When SnZnSe2 (P63mc) is calculated with r2SCAN+rVV10, the a is 3.968 Å, the lattice constant c is 16.08 Å, the mass per unit volume is 5.179 g/cc and the ⟨dNN⟩ is 2.548 Å.